Simulation summary

## non-crystalline Al2O3 on the (-201) plane of beta-phase Ga2O3, O atom (bonded to 3 Ga at 1.87 to 1.99 Å; 2.9 Å from the defect's centre; 3.1 Å into the β-Ga2O3 from the interface) at an O vacancy (charge +2; 3.1 Å into the β-Ga2O3 from the interface) in a stack
HSE06 ΔSCF results
remark: atoms' shifts narrowly missed their lab check; one small model of the interface; the glass has partly ordered
core-level O 1s binding-energy shift (relative to the same atom without the defect): 0.97 eV

## P/Os(0001) (single adatom)
RPBE results
remark: the same calculation in r2SCAN+rVV10 missed its lab check on barriers
hopping diffusion barrier in the easiest direction: 0.500 eV

## wurtzite AlN in P63mc, Li on Al's site next to Sc on Al's site, charge 0, spin 1, about Cs symmetry, nucleus: N with 4 Al at 1.88 to 1.90 Å, 2.92 Å from the atom with the most spin, mean of 2 alike
DD-PBE0 on HSE06 geometries results
isotropic ¹⁴N hyperfine coupling a: 1.31 MHz
axial ¹⁴N hyperfine coupling b (A∥ = a + 2b): 1.15 MHz
quadrupole coupling eQVzz/h of ¹⁴N: 0.10 MHz
net spin on the atom (in its Voronoi cell): 0.039 electrons

## SiH2Cl2 adsorbed on Si-terminated Mo3Si(110) precovered with 7.4 Br per nm², 1.35 nm² cell
rev-vdW-DF2 results
net Bader charge on the adsorbate: -0.02 e
work function change on adsorption: 0.16 eV
highest harmonic wavenumber of the adsorbate: 2230 cm-1

## abstraction ReF6(g) + SiCl3(g) → ReF5(g) + SiCl3F(g)
PBE0-D3(BJ)//ωB97X-D3(BJ) results
remark: the same calculation in ωB97M-V missed its lab check on transition metals' reaction enthalpies; strong spin-orbit coupling is left out
reaction enthalpy at 298 K: -250.4 kJ/mol

## amorphous In-Ga-Zn-O (In:Ga:Zn = 10:1:1), In atom (with a share of the trapped electrons; neighbours O at 2.09, 2.19 and 2.26 Å; nearest metal Ga at 2.71 Å; 2.02 Å from the defect) at an O vacancy holding one H (charge -1; as H on metal; the missing O was bonded to 4 In; nearest metals In at 2.0 Å, In at 2.5 Å, In at 2.5 Å, Ga at 2.7 Å and In at 3.2 Å)
DFT (r2SCAN) results
remark: not checked against measurements; a learned potential made the glass; it may ionize in a larger cell; metals trap two of the electrons, and in HSE06 such forms are almost never as stable as charge +1; includes a lasting rearrangement of the glass; without the cell's charged background, about 0.2 eV higher per unit of positive charge; with the core hole its sign may differ
initial-state In 1s binding-energy shift (relative to its element's mean in the defect-free film): 0.19 eV
initial-state In 1s binding-energy shift (relative to the same atom without the defect): -0.56 eV

## the reaction N2H4* → 2 NH2* on Ir(111) precovered with 3.1 acac per nm², 1.61 nm² cell, acac: acetylacetonate
optB88-vdW//rev-vdW-DF2 results
remark: not checked against measurements; the layer rearranges into a higher form than its reference, and a lower one may exist; the layer rearranges into a lower form than its reference; the layer has a lower arrangement that the search missed; the search may have missed a lower arrangement of the layer
reaction energy (each species adsorbed separately): 0.03 eV

## amorphous Ta2O5 with 4.7 OH/nm², reaction O-H* + O-Ta(NMe2)4* → (O)2Ta(NMe2)3* + HNMe2 (later ligand exchange; following O-H* + Ta(NMe2)5 → O-Ta(NMe2)4* + HNMe2; the grafted Ta is bonded to one O and one OH of the surface), 1.27 nm² cell
HSE06-D3(BJ)//r2SCAN+rVV10 results
remark: not checked against measurements; one patch of a glass that a learned potential made
reaction energy (to the separated products): 0.09 eV
reaction energy (to the separated products, at the best site found): -0.16 eV
reaction energy (to the adsorbed products, before desorption): -0.92 eV
desorption energy of the gaseous product: 1.01 eV

## amorphous In-Zn-O with In:Zn = 1:2, Zn atom (bonded to 4 O at 1.90 to 2.02 Å), defect-free, quenched sample 6
r2SCAN with semicore states results
remark: such values missed their lab check; a learned potential made the glass
quadrupole coupling C_Q of ⁶⁷Zn: 22.4 MHz

## C diffusion along the coincidence interface of Rh(111) with two sheets of graphene, matched at 13:16 surface cells, rotated by 13.9°, graphene strained by -1.6% and -1.6%
rev-vdW-DF2 results
remark: the same calculation in r2SCAN missed its lab check; an idealized interface
segregation energy from its most stable site in bulk Rh (negative if bound): -0.41 eV

## bare m-ZrO2(001) surface, ordered monolayer of the carboxylic acid C13H26O2 (R-COOH → RCOO* + H*, R = dodecyl, H* on a surface anion), 2.48 molecules per nm², 2 per cell
BEEF-vdW on rev-vdW-DF2 geometries results
remark: not checked against measurements; the surface may rebuild to a lower form; includes a rearrangement of the surface
reaction energy per molecule (from the uncoated surface and the gas, negative if favourable): -2.41 eV

## the gas-phase insertion WOCl4 + SiHCl → WO(SiHCl2)Cl3
ωB97M-V//ωB97X-D3(BJ) results
remark: this method missed its lab check on transition metals' reaction enthalpies
reaction enthalpy at 298 K: -217.8 kJ/mol
Gibbs energy of reaction at 100 °C and 1 bar: -157.3 kJ/mol
Gibbs energy of reaction at 200 °C and 1 bar: -140.3 kJ/mol
Gibbs energy of reaction at 300 °C and 1 bar: -123.4 kJ/mol
Gibbs energy of reaction at 400 °C and 1 bar: -106.5 kJ/mol

## α-cristobalite SiO2(101) with a single-silanol density of 4.9 nm⁻², reaction O-H* + GeF4 → O-GeF3* + HF (first ligand exchange), 1.63 nm² cell
rev-vdW-DF2//r2SCAN+rVV10 results
remark: r2SCAN+rVV10 missed its lab check on barriers; the saddle covers only part of the step
activation barrier (from the adsorbed state): 0.44 eV
transition-state energy (relative to the separated reactants): -0.03 eV
overall barrier (largest rise from any state to a later one, desorption included): 0.52 eV

## [B(C2H4NO2)(C2H5NO2)(OH)2](aq), tetrahedral, singlet, ligand bound by 1 amine N and 1 carboxyl O, protonated at amine N; ligand, in any protonation state: glycinate
B3LYP-D4/C-PCM with no outer waters results
highest harmonic wavenumber: 3825 cm-1

## aqueous [TiF(OH)2(H2O)3], octahedral, doublet
ωB97M-V/SMD//B3LYP-D4 with no outer waters results
Wiberg bond order from Ti to F: 0.58
lowest Wiberg bond order from Ti to hydroxide: 0.69
highest Wiberg bond order from Ti to hydroxide: 0.71
lowest Wiberg bond order from Ti to water: 0.19
highest Wiberg bond order from Ti to water: 0.30

## YAG (yttrium aluminium garnet) in Ia-3d, substitutional Cu impurity at the Y site, with the pure elements as reservoirs
rev-vdW-DF2 with HSE06 band edges results
remark: not checked against measurements
formation energy with Fermi level in mid gap: 9.20 eV
most stable charge with Fermi level in mid gap: -1 e